PBEsol+DMFT predicts that Ru2IrCo3Ni2 in Pmmm has a largest local d moment surviving at long times in the paramagnet of 0.867 Bohr magnetons, a max. instantaneous d moment of 1.647 Bohr magnetons and a ratio of the quasiparticle effective mass to the band mass of 1.882.